Task: estimate the r²SCAN result for VFe6Al (P4/mmm).
Answer: unscreened plasma energy of free electrons 4.37 eV, least unscreened plasma energy over polarisations 3.49 eV, lowest plasmon 16.51 eV, sunlight absorbed by an opaque piece 39 %, daylight through a 10 nm film 19 % and width of hyperbolic range 0.00 eV

Q: What does r²SCAN give for SrPdSn6 (Amm2)?
A: The unscreened plasma energy of free electrons is 4.92 eV, the least unscreened plasma energy over polarisations is 3.91 eV, the lowest plasmon is 13.02 eV, the plasmonic quality −ε1/ε2 at 633 nm is 0.58, the sunlight absorbed by an opaque piece is 28 % and the daylight through a 10 nm film is 17 %.

Q: What does r²SCAN give for Ti2CuGa (P4/mmm)?
A: The unscreened plasma energy of free electrons is 4.35 eV, the least unscreened plasma energy over polarisations is 3.10 eV, the lowest plasmon is 15.08 eV, the sunlight absorbed by an opaque piece is 44 %, the daylight through a 10 nm film is 27 % and the width of hyperbolic range is 0.00 eV.

Task: estimate the r²SCAN result for Cu2AuGeS4 (I-42m).
Answer: unscreened plasma energy of free electrons 2.56 eV, least unscreened plasma energy over polarisations 2.36 eV, lowest plasmon 18.48 eV, sunlight absorbed by an opaque piece 71 %, daylight through a 10 nm film 64 % and width of hyperbolic range 0.00 eV

Task: estimate the r²SCAN result for Mg2Pd8Si (Immm).
Answer: unscreened plasma energy of free electrons 4.45 eV, least unscreened plasma energy over polarisations 4.15 eV, plasmonic quality −ε1/ε2 at 633 nm 0.35, sunlight absorbed by an opaque piece 37 %, daylight through a 10 nm film 25 % and width of hyperbolic range 0.00 eV

Q: What does r²SCAN give for YRhPtAu (Pmmm)?
A: The unscreened plasma energy of free electrons is 4.36 eV, the least unscreened plasma energy over polarisations is 4.05 eV, the lowest plasmon is 12.54 eV, the sunlight absorbed by an opaque piece is 45 %, the daylight through a 10 nm film is 16 % and the width of hyperbolic range is 0.00 eV.

Q: What does r²SCAN give for TiNi4Ga3 (P4/mmm)?
A: The unscreened plasma energy of free electrons is 4.77 eV, the least unscreened plasma energy over polarisations is 4.58 eV, the lowest plasmon is 16.33 eV, the sunlight absorbed by an opaque piece is 46 %, the daylight through a 10 nm film is 21 % and the width of hyperbolic range is 0.00 eV.

Task: estimate the r2SCAN+rVV10 result for CuMgIn2Te4 (I-42m).
Answer: unscreened plasma energy of free electrons 2.82 eV, least unscreened plasma energy over polarisations 2.45 eV, lowest plasmon 0.98 eV, width of clear window above plasmon 0.15 eV, sunlight absorbed by an opaque piece 71 % and daylight through a 10 nm film 56 %